amorphous 1:3:6 indium-gallium-zinc oxide, O atom (neighbours Ga at 1.88 Å (which has 5 O), Zn at 2.00 Å (4 O), In at 2.11 Å (5 O); 2.81 Å from the defect) at interstitial H (charge -1; as H on metal; nearest metals Zn at 1.7 Å, In at 1.9 Å, Zn at 2.8 Å, Zn at 2.9 Å and Zn at 3.2 Å) by HSE06 ΔSCF on r2SCAN geometries (remark: not checked against measurements; a learned potential made the glass; usually not the lowest form at this charge; without the cell's charged background, about 0.2 eV higher per unit of positive charge) => O 1s XPS binding energy shift vs. the mean over O atoms in the defect-free film -0.71 eV
low-density amorphous InGaZnO$_4$ (4.75 g/cm³), O atom (of a hydroxyl; neighbours In at 2.22 Å (which has 5 O), In at 2.27 Å (5 O), In at 2.33 Å (5 O); H at 0.980 Å; 0.98 Å from the defect) at an O vacancy holding two H (charge +2; as one H on metal and a hydroxyl; the missing O was bonded to 2 In, 1 Ga and 1 Zn; nearest metals Ga at 1.9 Å, In at 2.2 Å, In at 2.6 Å, Zn at 2.6 Å and Zn at 3.5 Å) by HSE06 ΔSCF on r2SCAN geometries (remark: a learned potential made the glass; without the cell's charged background, about 0.2 eV higher per unit of positive charge) => O 1s XPS binding energy shift vs. the mean over O atoms in the defect-free film 1.95 eV
hydroxylated monoclinic HfO$_2$($\bar{1}$11) surface (2.3 terminal OH/nm², 2.3 bridging OH/nm²), O atom (in C9H17HfN2O3; bonded to H and O, and to Hf of the surface; donating an H bond to O) of the adsorbed product of the step O-Hf(C5H5)(NMe2)2* + O3 → O-Hf(C5H5)(NMe2)(NMeCH2-OOOH)* (earlier: HfCp(NMe2)3 binds at O-H and loses NMe2 as HNMe2), adsorbed at a surface density of 0.76 × 10¹⁴ per cm² by PBEsol ΔSCF on r2SCAN+rVV10 geometries (remark: not checked against measurements; the product may have lower forms; less sure, as electrons probably drifted into a level that the hole pulls down) => BE(O 1s) − BE(O 1s, O bonded to O in O$_3$ gas) -3.73 eV
α-quartz silica (P3$_2$21, No. 154), substitutional Ge impurity at the Si site neighboring an interstitial H atom, charge +1, atom: O with 1 H at 1.00 Å, 1 Si at 1.73 Å and 1 Ge at 1.89 Å, 1.0 Å from the defect by HSE06 ΔSCF on r2SCAN geometries (remark: such values missed their lab check) => change in oxygen 1s binding energy from its perfect-crystal value 3.51 eV
amorphous 2:2:1 indium-gallium-zinc oxide, O atom (of a hydroxyl; neighbours Ga at 1.86 Å (which has 4 O), In at 2.31 Å (6 O), Zn at 2.39 Å (5 O); H at 0.973 Å; 0.97 Å from the defect) at interstitial H (charge +1; as a hydroxyl; nearest metals Ga at 2.4 Å, In at 2.5 Å, Zn at 2.8 Å, Ga at 2.9 Å and In at 3.4 Å) by HSE06 ΔSCF on r2SCAN geometries (remark: a learned potential made the glass; without the cell's charged background, about 0.2 eV higher per unit of positive charge) => O 1s XPS binding energy shift vs. the mean over O atoms in the defect-free film 1.91 eV
amorphous InGa$_3$Zn$_2$O$_8$ with an amorphous Al$_2$O$_3$ overlayer, O atom (bonded to 3 Al at 1.75 to 1.96 Å; 2.3 Å from the defect's centre; 5.4 Å into the amorphous Al2O3 from the interface) at an O vacancy (charge +2; 5.2 Å into the amorphous Al2O3 from the interface) in a stack by PBEsol ΔSCF on HSE06 geometries (remark: atoms' shifts narrowly missed their lab check; one small model of the interface; includes this model's interface dipole) => O 1s core-level shift with respect to the mean binding energy in the interior of a-InGa$_3$Zn$_2$O$_8$ without the defect 1.01 eV, initial-state contribution to the O 1s core-level shift relative to the mean line position inside defect-free amorphous InGa$_3$Zn$_2$O$_8$ -0.06 eV, final-state contribution to the O 1s core-level shift relative to the mean line inside defect-free amorphous InGa$_3$Zn$_2$O$_8$ 1.07 eV
SiO2 on Si(001), O atom (bonded to 2 Si at 1.63 Å with an angle of 163°; 3.3 Å from the defect's centre; 2.2 Å into the amorphous SiO2 from the interface) at a Si dangling bond (backed by three Si) with added F (charge 0; at the interface) in a stack by HSE06 ΔSCF (remark: atoms' shifts narrowly missed their lab check; one small model of the interface) => O 1s core-level shift with respect to the mean binding energy in the interior of a-SiO$_2$ without the defect -0.14 eV
TiN(001)/amorphous HfO$_2$/TiN(001) with an excess of 5.2 O atoms nm⁻², O atom (bonded to 3 Hf at 1.98 to 2.31 Å; 4.9 Å from the defect's centre; 4.4 Å into the amorphous HfO2 from the electrode's outer plane) at an O vacancy (4.2 Å into the amorphous HfO2 from the electrode's outer plane) in a stack by r2SCAN ΔSCF (remark: atoms' shifts narrowly missed their lab check; one small model of the interface; the stack has a lower, rebuilt form; includes a wider rearrangement of the stack; the shift's zero is unsure by a few tenths of an eV) => O 1s binding energy minus its average over sites 3 to 5.5 Å from the metal in amorphous HfO$_2$ without the defect 0.53 eV
amorphous 4:2:3 indium-gallium-zinc oxide, O atom (of a hydroxyl; neighbours Zn at 1.93 Å (which has 4 O), Zn at 2.20 Å (4 O), In at 2.37 Å (3 O); H at 0.994 Å; 0.99 Å from the defect) at interstitial H (charge -1; as a hydroxyl; nearest metals Zn at 2.5 Å, Zn at 2.5 Å, In at 2.6 Å, In at 2.9 Å and In at 3.0 Å) by HSE06 ΔSCF on r2SCAN geometries (remark: a learned potential made the glass; it may ionize in a larger cell; metals trap two of the electrons, and in HSE06 such forms are almost never as stable as charge +1; without the cell's charged background, about 0.2 eV higher per unit of positive charge) => O 1s XPS binding energy shift vs. the mean over O atoms in the defect-free film 1.01 eV
amorphous HfO2 on amorphous SiO2, O atom (bonded to 2 Si at 1.63 Å with an angle of 130°; 0.1 Å into the amorphous HfO2 from the interface) in a stack by HSE06 ΔSCF (remark: atoms' shifts narrowly missed their lab check; one small model of the interface) => O 1s core-level shift with respect to the mean binding energy in the a-HfO$_2$ interior 1.44 eV
bare (110)-oriented tungsten surface, O atom (in CO; bonded to C, and to W of the surface) of reacted CO2 (split into CO (on W) and O (on W)), adsorbed at a surface density of 0.88 × 10¹⁴ per cm² by r2SCAN ΔSCF on r2SCAN+rVV10 geometries (remark: not checked against measurements; other products may be lower) => ΔE$_B$(O 1s) relative to C-bonded O in CO$_2$ gas with the surface's pre-adsorption work function added -5.49 eV, ΔBE_initial(O 1s) vs. O bonded to C in CO$_2$(g), with Φ of the adsorbate-free surface added -0.43 eV, final-state relaxation contribution to the O 1s chemical shift from oxygen bonded to carbon in the free CO$_2$ molecule, vacuum-referenced by adding the adsorbate-free surface's work function -5.06 eV
amorphous In-Ga-O with In:Ga = 1:1, hydroxyl's O at interstitial H (charge +1) by HSE06 ΔSCF on r2SCAN geometries (remark: a learned potential made the glass; without the cell's charged background, about 0.2 eV higher per unit of positive charge; some sites include a lasting rearrangement of the glass) => O 1s core-level shift (CLS) averaged over 16 sites and referenced to the mean O binding energy in the defect-free film 1.32 eV, lowest O 1s core-level shift among 16 sites, relative to the mean O 1s binding energy of the defect-free film 0.50 eV, E$_b$(O 1s, highest of 16 sites) − E$_b$(O 1s, defect-free film mean) 2.13 eV, mean O 1s core-level binding-energy shift over the 3 sites bonded to 2 In (relative to the O mean in the defect-free film) 1.05 eV, O 1s XPS binding energy shift from the oxygen average of the defect-free film, mean of the 5 sites coordinated to 2 In and 1 Ga 1.58 eV, mean O 1s core-level binding-energy shift over the 3 sites bonded to 3 In (relative to the O mean in the defect-free film) 1.42 eV